KLiNb2S6 (R3, rhombohedral) ((10-10) in-plane biaxial strain of +3%) was studied in DFT (PBEsol) (remark: doubtful), where its average electron effective mass equals 1.11 m₀.
Cs3NbO4 (Imm2, orthorhombic) was studied in r2SCAN meta-GGA, where its average electron effective mass equals 0.55 m₀.